DFT-HSE06 run on Tl6I5Br in C2/m, no. 12 finished: calculated Eg = 2.59 eV
r2SCAN+rVV10 run on C10H11NO4 in P-1, no. 2 finished: electron effective mass m* = 19.00 mₑ
r2SCAN+U+rVV10 run on KNiFe2Br8 in P1, no. 1 finished: density-of-states mass of conduction electrons = 8.2 mₑ, conduction-band effective DOS at room temperature = 5.9e+20 per cm³, splitting between the lowest CB and the next like-spin CB = 0.06 eV, absolute energy difference between the majority- and minority-spin conduction band edges = 0.95 eV, mh = 8.8 mₑ, hole density-of-states effective mass = 7.3 mₑ
DFT-r2SCAN run on Sr2IrGa2 in C2/m, no. 12 finished: calculated Eg = 0.00 eV
r2SCAN+rVV10 run on C12H16MoO6S4 in P-1, no. 2 finished: Mo-site Vzz = 16.8 ×10²¹ V/m², (Vxx − Vyy)/Vzz at the Mo site = 0.64, absolute value of the nuclear quadrupole coupling constant of molybdenum = 8.95 MHz, Mo NQR frequency ν_NQR (highest line) = 2.51 MHz
DFT-r2SCAN run on Sr2PdGaN in P21/m finished: formation energy = -0.71 eV/atom
DFT-r2SCAN run on YMg3Zn8 in P3m1, no. 156 finished: mean atomic volume = 16.8 Å³/atom
DFT-HSE06 run on PdI2Br in Pmmn finished: calculated Eg = 0.00 eV